Simulation summary

[r²SCAN+rVV10] Li4RuH6 [R-3c]: cell volume per atom = 8.4 A^3/atom
[DD-RSH-CAM] MgAlF5 [Immm]: computed minimum direct energy gap less the fundamental gap with the dielectric-dependent range-separated hybrid DD-RSH-CAM = 0.00 eV